Computed values

When Ti_Sc in YScInN3 (I4mm, no. 107) (on 1 of 5 sublattice sites) is calculated with GGA-PBEsol (remark: doubtful: it includes the strain energy of another functional's geometry), the substitutional energy is 1.05 eV.

We ran SevenNet-0 (machine-learned potential) on Zn_Ga (site 2 of 2) in Ga2AlAs3 (P6_3mc, no. 186) (on 1 of 12 sublattice sites) and found that its substitutional energy is 0.25 eV.

We ran DFT-LDA on Se_Cl in cesium chloride (Pm-3m, no. 221) (on 1 of 16 sublattice sites) and found that its substitutional energy is 3.72 eV.

We ran GGA-PBE on P_S (site 1 of 4) in CdZn2S2Te (P3m1, no. 156) (on 1 of 12 sublattice sites) (remark: doubtful: it includes the strain energy of another functional's geometry) and found that its substitutional energy is 1.42 eV.

We ran PET-OMat-S+D3(BJ) (machine-learned potential) on Hf_Zr (site 2 of 2) in ZrSnSSe3 (Cm, no. 8) (on 1 of 6 sublattice sites) and found that its substitutional energy is -0.05 eV.

When F_N (next to 2 Hf and 4 Zr) in HfZrN2 (P4/mmm, no. 123) ((001)-oriented, in-plane biaxial strain of +1%, 1 of 16 sites doped) is calculated with SevenNet-l3i5 (machine-learned potential), the substitutional energy is -0.12 eV.

We ran r²SCAN on Cu_Zn in Mg3ZnO4 (C2/m, no. 12) (on 1 of 4 sublattice sites) and found that its substitutional energy is 2.10 eV.

When Te_Se in WMoS2Se2 (P-6m2, no. 187) (on 1 of 8 sublattice sites) is calculated with DFT-LDA (remark: doubtful: it includes the strain energy of another functional's geometry), the substitutional energy is 1.04 eV.

We ran GGA-PBEsol on Cd_Ga in Li2GaAlO4 (C2/m, no. 12) (on 1 of 4 sublattice sites) and found that its substitutional energy is 4.79 eV.

When Sc_Mo in WMoTe4 (P-6m2, no. 187) (on 1 of 4 sublattice sites) is calculated with GGA-PBE (remark: doubtful: it includes the strain energy of another functional's geometry), the substitutional energy is -0.77 eV.

When Cl_O in dicopper oxide (Cmme, no. 67) ((110)-oriented, in-plane biaxial strain of +2.4%, 1 of 8 sites doped) is calculated with GGA-PBE (remark: doubtful), the substitutional energy is 2.72 eV.

We ran rev-vdW-DF2 on Zn_Sb in Ge2SbGaTe5 (P3m1, no. 156) (on 1 of 4 sublattice sites) and found that its substitutional energy is -0.03 eV.

When Ga_Si (next to 3 N and 1 O) in BaSi6N8O (Cm, no. 8) (on 1 of 12 sublattice sites) is calculated with r²SCAN, the substitutional energy is 4.22 eV.

When Ge_In (next to 1 As and 3 Sb) in In2AlAsSb2 (P3m1, no. 156) (+2% biaxial strain in the (0001) plane (indexed on the ordered cell), 1 in 8) is calculated with GGA-PBEsol (remark: doubtful), the substitutional energy is 0.70 eV.

We ran MACE-MPA-0 (machine-learned potential) on Pd_Ni in L10 CuNi (P4/mmm, no. 123) (on 1 of 16 sublattice sites) and found that its substitutional energy is -0.20 eV.

When Zn_Al in D03 triiron aluminide (on 1 of 8 sublattice sites) is calculated with PET-OMat-S (machine-learned potential), the substitutional energy is 1.02 eV.

We ran PBE+D3(BJ) on P_N (site 2 of 4) in InGa5N6 (R3, no. 146) (on 1 of 12 sublattice sites) (remark: doubtful: it includes the strain energy of another functional's geometry) and found that its substitutional energy is 0.84 eV.

When Au_Ni in nickel monoxide (R-3m, no. 166) (on 1 of 14 sublattice sites) is calculated with GGA-PBEsol, the substitutional energy is 3.12 eV.

When Zn_Cd (site 6 of 6) in Cd3SSeTe (P3m1, no. 156) (on 1 of 18 sublattice sites) is calculated with DFT-LDA (remark: doubtful: it includes the strain energy of another functional's geometry), the substitutional energy is 0.11 eV.

When Ga_Pb (site 2 of 3) in Pb3ZrTi2O9 (P4mm, no. 99) (on 1 of 6 sublattice sites) is calculated with GGA-PBEsol, the substitutional energy is 1.13 eV.

When Nb_Ta in TaWS4 (P-3m1, no. 164) (on 1 of 6 sublattice sites) is calculated with PBE+D3(BJ), the substitutional energy is 0.00 eV.

When Hg_Tl in ScTlS2 (P6_3/mmc, no. 194) (on 1 of 8 sublattice sites) is calculated with PET-OMAD-S (machine-learned potential), the substitutional energy is 1.00 eV.

When Zn_Ni in C15 LaNi2 (on 1 of 16 sublattice sites) is calculated with GGA-PBE (remark: doubtful), the substitutional energy is 0.28 eV.

When Cl_N in anti-NiAs-type niobium mononitride (on 1 of 18 sublattice sites) is calculated with DFT-LDA (remark: doubtful: it includes the strain energy of another functional's geometry), the substitutional energy is 5.93 eV.

We ran PBE+D3(BJ) on W substituting for Nb in NbMoS4 (P-6m2) (under +3% of biaxial strain in the (0001) plane, 1 in 4) and found that its substitutional energy is 0.74 eV.

When W_Mo (site 2 of 2) in NbMo3Se8 (Imm2, no. 44) (on 1 of 6 sublattice sites) is calculated with SevenNet-l3i5 (machine-learned potential) (remark: doubtful: it includes the strain energy of another functional's geometry), the substitutional energy is 0.40 eV.

When Ag_Hg in Cs2HgS2 (P2_1/c, no. 14) (on 1 of 6 sublattice sites) is calculated with GGA-PBEsol, the substitutional energy is 1.32 eV.

We ran GGA-PBEsol on Hg_In (site 1 of 4) in In4AlAsSb4 (Cm, no. 8) (on 1 of 12 sublattice sites) and found that its substitutional energy is 0.61 eV.

We ran GGA-PBE on Nb_Hf (site 2 of 2) in Hf3ZrC4 (R-3m, no. 166) (on 1 of 12 sublattice sites) and found that its substitutional energy is 0.58 eV.

We ran GGA-PBE on Sc_Ca in calcium indate (I4_1/amd, no. 141) (on 1 of 4 sublattice sites) (remark: doubtful: it includes the strain energy of another functional's geometry) and found that its substitutional energy is -0.50 eV.

We ran PET-OMAD-S (machine-learned potential) on Se_Sb in K3Au3Sb2 (R-3m, no. 166) (on 1 of 8 sublattice sites) and found that its substitutional energy is -0.41 eV.

We ran SevenNet-0 (machine-learned potential) on Hg_Li (site 1 of 2) in Li2TaNbO6 (R3, no. 146) (on 1 of 8 sublattice sites) and found that its substitutional energy is 4.46 eV.